HfRuNiAl (F-43m, #216) was studied in GGA-PBEsol, where its cell volume per atom equals 14.4 Å³/atom.
Within GGA-PBEsol, ordered Mg0.5Zn1.5Pd (P6/mmm, #191) is found to have an elastic stiffness constant C33 of 252.8 GPa, an elastic stiffness constant C44 of 43.44 GPa, a Poisson's ratio from the Hill-averaged bulk and shear moduli of 0.335, a longitudinal acoustic velocity (polycrystalline average) of 4.728 km/s, a shear sound speed (polycrystalline) of 2.355 km/s and a θ_D from elastic constants of 313.8 K.